Computed values

With DFT (r2SCAN), we obtain for monoclinic Ag2F14ZnZr2 (space group C2/m) an electron occupation of the 2p subshell per fluorine atom of 5.6 and an occupied F 2p band center relative to the valence band maximum of -3.15 eV. Calculations on BaBiP (space group Cmcm) with r2SCAN+rVV10 yield an electron occupation of the 3p subshell per phosphorus atom of 4.1 and a DOS-weighted average of E − E_F over occupied P 3p states of -2.82 eV.